Compound & Space group & Case & Functional & Result \\
\hline
Al2VO5 & Cmcm & (001) surface, 9.6 Å film & DFT (PBEsol) & surface energy per unit area 0.95 J m⁻² \\
Y$_3$AuZn$_2$Al$_3$ & P-62m, hexagonal & - & DFT-LDA & electronic DOS in a window of about ±0.4 eV centered on the Fermi energy 0.516 states/eV per atom \\
NiCu$_5$Al$_4$(010) slab & Cm, monoclinic & 6.1 Å slab & DFT (PBEsol) & electron work function 4.67 eV \\
PbSnRu2O6 & R3 & V substituting for Ru (site 1 of 2), 1 in 6 & r2SCAN+rVV10 & electronic DOS in a window of about ±0.4 eV centered on the Fermi energy 0.376 states/eV per atom; spin polarization near E$_F$ -72.91 %; total spin magnetic moment of the cell 4.994 Bohr magnetons; largest on-site spin moment 0.853 Bohr magnetons \\